orthorhombic C4H9FNO3P [P212121] | r2SCAN+rVV10 | carbon 2p occupation number per atom: 2.8 | centre of gravity of the occupied C 2p states with respect to the top of the valence band: -4.59 eV | hydrogen 1s occupation number per atom: 0.6 | centre of gravity of the occupied H 1s states with respect to the top of the valence band: -5.09 eV | phosphorus 3p occupation number per atom: 1.3 | centre of gravity of the occupied P 3p states with respect to the top of the valence band: -4.65 eV
rhombohedral BiEu3O14Pb4 [R-3m] | r²SCAN | europium 4f occupation number per atom: 6.2 | centre of gravity of the occupied Eu 4f states with respect to the top of the valence band: -1.09 eV | bismuth 6s occupation number per atom: 1.8 | centre of gravity of the occupied Bi 6s states with respect to the top of the valence band: -8.26 eV | bismuth 6p occupation number per atom: 1.2 | centre of gravity of the occupied Bi 6p states with respect to the top of the valence band: -3.62 eV
tetragonal Ca6Cu3N5 [P42mc] | r²SCAN | copper 3d occupation number per atom: 9.5 | centre of gravity of the occupied Cu 3d states with respect to the top of the valence band: -2.82 eV | nitrogen 2p occupation number per atom: 4.8 | centre of gravity of the occupied N 2p states with respect to the top of the valence band: -2.10 eV
rhombohedral Ac2H4Se [R-3m] | r²SCAN | actinium 6d occupation number per atom: 1.8 | actinium 5f occupation number per atom: 0.4 | centre of gravity of the occupied Ac 5f states with respect to the top of the valence band: -1.42 eV | hydrogen 1s occupation number per atom: 1.1 | centre of gravity of the occupied H 1s states with respect to the top of the valence band: -1.80 eV | selenium 4p occupation number per atom: 4.5